First-principles data

compound  case  functional  remark  N–H separation at charge state 0 [Å]  harmonic-approximation N-H stretch wavenumber ν̃ at q = 0 [1/cm]  anharmonic N–H stretching frequency, charge state 0 [1/cm]  harmonic ν̃(N–D) for defect charge 0 [1/cm]  N-D stretch frequency including anharmonicity, defect charge 0 [1/cm]
Si dangling bond (backed by two O and one Si) with added NH2 near the interface of SiO2 on Si(001) (model 2)  0.9 Å into the amorphous SiO2 from interface 1  DFT-r2SCAN  one site in one model; its depth differs with its charge; this method missed its lab check  1.005  3624  3473  2648  2567